{"formula": "ZnAu2SiS4", "case": "sheet", "xc": "PBE", "mean distance to the nearest neighbour [Å]": 2.236, "height between the outermost atoms [Å]": 4.895, "lattice constant a [Å]": 6.440, "lattice constant b [Å]": 7.509, "mean distance from the Zn site to its 6 nearest neighbours [Å]": 2.594}